First-principles data

## conversion of surface-bound WO₂Cl₂ and AlH₃ into surface-bound AlH₃Cl and WO₂Cl on W(110)
harmonic transition-state theory on rev-vdW-DF2 results
remark: this method missed its lab check on barriers
log10 of the backward rate constant in s⁻¹ (300 °C, per site at unit coverages): -2.7

## O vacancy with added N near the interface of orthorhombic Hf0.5Zr0.5O2(100) on amorphous SiO2, 0.7 Å into the orthorhombic Hf0.5Zr0.5O2 from interface 1
HISS results
remark: one site in one model; a metastable level in HSE06; includes a wider rearrangement of the stack; the same calculation in HSE06 missed its lab check
transition level above valence band of orthorhombic Hf0.5Zr0.5O2 (+3/+2): 3.00 eV
transition level above valence band of orthorhombic Hf0.5Zr0.5O2 (+2/+1): 3.00 eV
transition level above valence band of orthorhombic Hf0.5Zr0.5O2 (+1/0): 3.47 eV